1. AlInP2 [P-4m2]: PBE+D3 calculated E_gap 1.63 eV; vs experimental value: Al0.5In0.5P (alloy, F-43m): smallest direct gap 2.61 eV (film, 6e+17 carriers per cm³, p-type cladding layer in laser structure, photoreflectance)
2. C54-titanium disilicide, ε_[010] = -0.75%, uniaxial: DFT-PBEsol calculated E_gap 0.00 eV; vs experimental value: unstrained TiSi2 (face-centred orthorhombic, Fddd): band gap 0 eV (a metal, no gap)
3. zinc blende gallium arsenide [F-43m, no. 216], shear strain of +1.5% between the [110] and [001] directions: rVV10 calculated E_gap 0.16 eV; vs experimental value: unstrained GaAs (F-43m): band gap 1.4 eV (300 K)
4. GeSiC2 [P-4m2, no. 115]: HSE06@PBE calculated E_gap 2.34 eV
5. wurtzite ZnS [P63mc], -1% uniaxial strain along [0001]: DFT-PBE calculated E_gap 2.14 eV; vs experimental value: unstrained ZnS (2H, P63mc): band gap 3.91 eV (2 K, gap at Gamma)
6. B1 barium sulfide: r2SCANh calculated E_gap 3.12 eV; vs experimental value: band gap 3.78 eV (rock salt, indirect)
7. rutile tin dioxide: DFT (LDA) calculated E_gap 1.15 eV; vs experimental value: band gap 3.7 eV (n-type)
8. rock salt magnesium sulfide [Fm-3m, no. 225], shear strain of +3% between the [110] and [001] directions: GW (G0W0@PBE) calculated E_gap 4.03 eV